r²SCAN+rVV10 run on CsSb2Cl7 (P-1) finished: E_f = -1.39 eV per atom
r2SCAN meta-GGA run on ZnPtMnCr (F-43m) finished: E_f = -0.40 eV per atom
r2SCAN meta-GGA run on AlAsO4 (aluminum arsenate) (P2_1) finished: E_f = -2.15 eV per atom [measured: AlAsO4 (P3121): formation enthalpy -1431.1 kJ/mol (298.15 K)]
r2SCAN meta-GGA run on La4ON3 (Pm-3m) finished: E_f = -1.96 eV per atom
r2SCAN meta-GGA run on Pt4Y3Ca2 (P2_1/c) finished: E_f = -1.15 eV per atom
r2SCAN meta-GGA run on Zn3Cu7Ca2 (P2/m) finished: E_f = -0.18 eV per atom
r²SCAN+rVV10 run on C17H15NNiO5S (P-1) finished: E_f = -0.28 eV per atom
r²SCAN+rVV10 run on Cs6InP3 (P21/m) finished: E_f = -0.52 eV per atom